Computed values

an extra Pd atom in hydrogenated amorphous silicon carbonitride (SiCN:H) with 39% H, charge +2, mean over cells' lowest sites by r²SCAN (remark: the glass is a bond-switching model) -> Bader partial charge of palladium 0.24 e, total spin magnetic moment 0.0 μ_B
hafnium carbide (HfC) [Fm-3m, No. 225], vacancy-assisted Pd migration, on Hf's site, paired with a vacancy of Hf by r²SCAN -> net Bader charge of the Pd atom in the transition state 0.21 e, magnetic moment of Pd at the transition state 0 μ_B, saddle-point relaxation volume 0.9 Å³, shortest Pd-C interatomic distance at the saddle point 2.31 angstrom
clean Pd(111), surface Pd atom (bonded to 9 Pd, and to N and Ti of the adsorbate; 0.2 Å above the adsorbate-free surface's top heavy atom; one of 2 alike) beside the adsorbed product of the step Ti(NMe2)4 → Ti(NMe2)3* + NMe2*, coverage 0.95 per nm² by r2SCAN on r2SCAN+rVV10 geometries (remark: the product may have lower forms) -> ground-state Bader charge of Pd 0.00 e, Bader charge of Pd with the core hole (hole charge included) 0.18 e, highest minus lowest initial-state Pd 3d5/2 core-level shift (CLS) among like atoms 0.11 eV
titanium silicide (TiSi₂) [Cmcm, No. 63], Pd-for-Ti substitution by r²SCAN -> partial charge on palladium from Bader analysis -0.82 e, μ(Pd) 0 μ_B, trace of the relaxation volume tensor 6.1 Å³, closest Pd-Si contact 2.32 angstrom
niobium boride (NbB₂) [P6/mmm, No. 191], vacancy-assisted Pd migration, on Nb's site, paired with a vacancy of Nb by r²SCAN -> Q_Bader(Pd), lowest-energy state -0.05 e, magnetic moment of the palladium atom in the minimum-energy configuration 0 μ_B, relaxation volume in the lowest-energy state -2.1 Å³, minimum Pd-B distance in the ground state 2.14 angstrom
vanadium nitride (VN) [P-6m2, No. 187], vacancy-assisted Pd migration, on V's site, paired with a vacancy of V by r²SCAN (remark: a structure wasn't relaxed in its final electronic state) -> Q_Bader(Pd), lowest-energy state 0.42 e, magnetic moment of the palladium atom in the minimum-energy configuration 0 μ_B, relaxation volume in the lowest-energy state 3.1 Å³, minimum Pd-N distance in the ground state 2.04 angstrom
Pt-Al compound PtAl₂ [Fm-3m, No. 225], vacancy-assisted Pd migration, on Al's site, paired with a vacancy of Al by r²SCAN -> net Bader charge of the Pd atom in the transition state -0.46 e, magnetic moment of Pd at the transition state 0 μ_B, saddle-point relaxation volume -2.0 Å³, shortest Pd-Pt interatomic distance at the saddle point 2.59 angstrom, shortest Pd-Al interatomic distance at the saddle point 2.59 angstrom